Ag$_{2}$BS$_{4}$Sr (I-42m, No. 121) by r2SCAN → ⟨q$_{Bader}$⟩(Ag) 0.43 e, ⟨q$_{Bader}$⟩(Sr) 1.56 e, ⟨q$_{Bader}$⟩(B) 1.65 e, ⟨q$_{Bader}$⟩(S) -1.02 e